Within PBEsol, Si randomly substituted for Al in RuAl in Pm-3m (Al-site fraction 24%, overall site fraction 11.8/100) is found to have a density ρ of 8.23 g cm⁻³ and a volume change relative to the perfect crystal with the same number of lattice sites (uncertainty at least 0.5 percentage points) of -1.9 %.
a free-standing 1H-MoTe<sub>2</sub> monolayer with one top-face Te monovacancy and a single He atom on the sheet was studied in r2SCAN+rVV10 (remark: r2SCAN+rVV10 missed its lab check on the few such cases measured), where its ΔE<sub>TS</sub> for permeation (vs. free gas) equals 3.79 eV, its upper-side physisorption energy E<sub>ads</sub>, negative for binding equals -0.019 eV and its translocation barrier from the upper-side physisorption well equals 3.81 eV.